C16H13BrO2 in Cc by r²SCAN+rVV10 → atomic volume 9.5 Å3/atom
Cu2PtO4 in C2/m by HSE06 → calculated minimum vertical gap between the valence and conduction bands 1.43 eV
Ba2Cu4SnGe3 in P-4m2 by r2SCAN → calculated energy gap including spin-orbit interaction 0.00 eV
Zr3Pd3Sb4 in I-43d by r2SCAN → number of 4d electrons per zirconium atom in filled states 3.0, barycentre of the filled part of the Zr 4d band referenced to the valence band edge E_v -2.14 eV, number of 4d electrons per palladium atom in filled states 9.2, barycentre of the filled part of the Pd 4d band referenced to the valence band edge E_v -3.84 eV, number of 5s electrons per antimony atom in filled states 1.6, barycentre of the filled part of the Sb 5s band referenced to the valence band edge E_v -9.49 eV